Calculated properties

orthorhombic CuCoBa2N2 [Pmmm] by HSE06 → magnetic moment per atom 0.00 Bohr magnetons per atom